Q: What does r2SCAN+SOC give for ordered Mg0.4Zn0.6Se0.8Te0.2 [No. 160]?
A: The direction-averaged hole mass m_h (harmonic mean) is 0.433 m_0.

Q: What does r2SCAN+D4 give for Ba2SiO2S2 [No. 11] (remark: doubtful)?
A: The direction-averaged hole mass m_h (harmonic mean) is 1.327 m_0.

Task: estimate the DFT (r2SCAN) result for ThTlAuSeS2 [Cmcm].
Answer: direction-averaged hole mass m_h (harmonic mean) 0.718 m_0 and median optical transition energy E_med 4.763 eV

Q: What does DFT-LDA give for Ba2CN2Br2 [No. 12] (remark: doubtful)?
A: The direction-averaged hole mass m_h (harmonic mean) is 2.082 m_0.

Q: What does hybrid DFT (HSE06) give for BiCa4Te2Br [No. 66]?
A: The direction-averaged hole mass m_h (harmonic mean) is 0.310 m_0 and the median optical transition energy E_med is 5.033 eV.

Task: estimate the DFT (PBEsol) result for ordered Pb2SnSTe0.5Se1.5 [No. 38] (remark: doubtful: the gap is so narrow that the bands may be inverted).
Answer: direction-averaged hole mass m_h (harmonic mean) 0.251 m_0

Task: estimate the rVV10 result for an atomically thin sheet of Mn2GeBr6 [No. 12] (1 monolayer).
Answer: direction-averaged hole mass m_h (harmonic mean) 0.879 m_0 and largest local magnetic moment (spin contribution) 4.519 μB

Task: estimate the DFT (PBEsol) result for ordered Ga2S2Te0.25Se0.75 [No. 25].
Answer: direction-averaged hole mass m_h (harmonic mean) 1.939 m_0 and energy of mixing ΔE_mix (reference states: Ga2S2Te and Ga2S2Se, both in space group I41md) 1.567 meV/atom

Task: estimate the DFT-LDA result for Li3AlGa2S6 [Cm] (remark: doubtful).
Answer: direction-averaged hole mass m_h (harmonic mean) 0.578 m_0

Q: What does DFT (r2SCAN) give for Al2SeS2 [No. 9]?
A: The direction-averaged hole mass m_h (harmonic mean) is 1.188 m_0 and the energy of mixing ΔE_mix (reference states: Al2S3 and Al2Se3, both in space group Imm2) is 5.360 meV/atom.

Q: What does DFT (r2SCAN) give for NiSiO3 [C2/c] (remark: doubtful)?
A: The direction-averaged hole mass m_h (harmonic mean) is 2.008 m_0.

Task: estimate the DFT-LDA result for KGeTe3 [No. 2] (remark: doubtful).
Answer: direction-averaged hole mass m_h (harmonic mean) 0.491 m_0

Q: What does DFT-LDA give for ordered Mg0.5Cd0.5Se0.25Te0.75 [No. 38]?
A: The direction-averaged hole mass m_h (harmonic mean) is 0.287 m_0, the Voigt–Reuss–Hill shear modulus is 13.02 GPa, the Young's modulus (Voigt–Reuss–Hill average) is 35.81 GPa, the highest Γ-point phonon frequency of the simulation cell is 293.8 1/cm, the energy of mixing ΔE_mix (reference states: Cd4SeTe3 and Mg4SeTe3, both in space group Amm2) is -3.390 meV/atom and the ν_VRH is 0.375.

Task: estimate the DFT (PBEsol) result for HgIn2PbBr4 [C2/m].
Answer: direction-averaged hole mass m_h (harmonic mean) 0.476 m_0 and highest Γ-point phonon frequency of the simulation cell 130.6 1/cm

Task: estimate the hybrid DFT (HSE06) result for GaAuZr [No. 216].
Answer: direction-averaged hole mass m_h (harmonic mean) 0.543 m_0, Voigt–Reuss–Hill shear modulus 58.05 GPa, Young's modulus (Voigt–Reuss–Hill average) 151.5 GPa, C11 184.3 GPa, C12 101.9 GPa and C44 73.02 GPa

Task: estimate the DFT (PBEsol) result for ZnMg3Hg2Be6Te12 [No. 8].
Answer: direction-averaged hole mass m_h (harmonic mean) 0.423 m_0 and energy of mixing ΔE_mix (reference states: Be3HgZn2Te6 and Be3HgMg2Te6, both in space group P3m1) 2.549 meV/atom

Q: What does vdW-DF2 give for AlMg2NaSe4 [No. 121] (remark: doubtful)?
A: The direction-averaged hole mass m_h (harmonic mean) is 1.908 m_0.

Task: estimate the DFT (PBEsol) result for NbHfAlO6 [No. 102].
Answer: direction-averaged hole mass m_h (harmonic mean) 1.981 m_0, Voigt–Reuss–Hill shear modulus 111.4 GPa, Young's modulus (Voigt–Reuss–Hill average) 285.7 GPa, C11 285.9 GPa and C12 184.9 GPa

Task: estimate the DFT (PBEsol) result for SrScAgSe3 [Cmcm].
Answer: direction-averaged hole mass m_h (harmonic mean) 0.344 m_0 and median optical transition energy E_med 4.001 eV

Task: estimate the r2SCAN+D3(BJ) result for MgCaP2Se6 [No. 146].
Answer: direction-averaged hole mass m_h (harmonic mean) 1.176 m_0

Q: What does r2SCAN+SOC give for ZnCaAsH [No. 166]?
A: The direction-averaged hole mass m_h (harmonic mean) is 0.238 m_0.

Q: What does PBEsol+D3 give for BiAg3Rb2CsSb [No. 160]?
A: The direction-averaged hole mass m_h (harmonic mean) is 0.550 m_0 and the energy of mixing ΔE_mix (reference states: CsRb2Ag3Bi2 and CsRb2Ag3Sb2, both in space group R-3m) is 0.801 meV/atom.

Q: What does r2SCAN+D3(BJ)-ATM give for ordered CdS0.2Se0.8 [No. 82]?
A: The direction-averaged hole mass m_h (harmonic mean) is 0.255 m_0.

Q: What does rev-vdW-DF2 give for kermesite (Sb2OS2) [P-1]?
A: The direction-averaged hole mass m_h (harmonic mean) is 1.074 m_0.

Q: What does DFT (PBEsol) give for ordered Rb0.5K0.5MnF3 [No. 121] (remark: not the ground state; doubtful)?
A: The direction-averaged hole mass m_h (harmonic mean) is 1.132 m_0.

Task: estimate the optB86b-vdW result for ordered Cs0.5Rb0.5InO [No. 8].
Answer: direction-averaged hole mass m_h (harmonic mean) 1.306 m_0

Q: What does DFT (PBEsol) give for ordered InTa0.5Nb0.5O4 [No. 3]?
A: The direction-averaged hole mass m_h (harmonic mean) is 1.978 m_0, the Voigt–Reuss–Hill shear modulus is 68.29 GPa, the Young's modulus (Voigt–Reuss–Hill average) is 181.6 GPa, the highest Γ-point phonon frequency of the simulation cell is 798.6 1/cm, the energy of mixing ΔE_mix (reference states: InNbO4 and InTaO4, both in space group P2/c) is -0.047 meV/atom and the ν_VRH is 0.330.

Q: What does rVV10 give for a sheet of SrI2 [R-3m] (1 layer)?
A: The direction-averaged hole mass m_h (harmonic mean) is 0.680 m_0.

Q: What does hybrid DFT (HSE06) give for CrPS3Te [No. 12]?
A: The direction-averaged hole mass m_h (harmonic mean) is 0.793 m_0 and the largest local magnetic moment (spin contribution) is 3.001 μB.

Task: estimate the DFT (PBEsol) result for AuAg3S2 [No. 72] (remark: doubtful: it relaxed to a cell whose proportions differ from the given one's by over 8%).
Answer: direction-averaged hole mass m_h (harmonic mean) 0.759 m_0, Voigt–Reuss–Hill shear modulus 9.91 GPa, Young's modulus (Voigt–Reuss–Hill average) 28.13 GPa, ν_VRH 0.419 and aggregate compressional wave velocity V_P 2.843 km s⁻¹

Task: estimate the rVV10 result for PtSe2Br2 [No. 12] (remark: doubtful).
Answer: direction-averaged hole mass m_h (harmonic mean) 1.016 m_0

Task: estimate the r2SCAN+D3(BJ) result for an atomically thin sheet of ThNAt [No. 129] (3-layer).
Answer: direction-averaged hole mass m_h (harmonic mean) 0.372 m_0